## single gas-phase pair of neutral Br and Nb atoms, lowest electronic state found, relative to the separated-atom limit
scalar-relativistic LDA results
remark: not checked against measurements
interaction energy at a separation of 1.3 Å: 48.46 eV
interaction energy at a separation of 1.4 Å: 30.11 eV
interaction energy at a separation of 1.5 Å: 17.96 eV
interaction energy at a separation of 1.6 Å: 9.859 eV
interaction energy at a separation of 1.8 Å: 0.943 eV
interaction energy at a separation of 2 Å: -2.888 eV